Within r2SCAN, Zr<sub>6</sub>RuSb<sub>2</sub> [P-62m, no. 189] is found to have a shear elastic modulus of 60.7 GPa, a Young's modulus of elasticity of 156 GPa, a Poisson's ratio σ of 0.29, a theoretical density of 7.56 g/cm³, a modulus of hydrostatic compression of 122 GPa and an A<sub>U</sub> of 0.11.
Ag<sub>2</sub>SnTeS<sub>2</sub> [Cmc2<sub>1</sub>, no. 36] was studied in r²SCAN+rVV10, where its shear elastic modulus equals 11.5 GPa, its Young's modulus of elasticity equals 32.0 GPa, its Poisson's ratio σ equals 0.40, its theoretical density equals 5.45 g/cm³, its modulus of hydrostatic compression equals 50.7 GPa and its A<sub>U</sub> equals 0.29.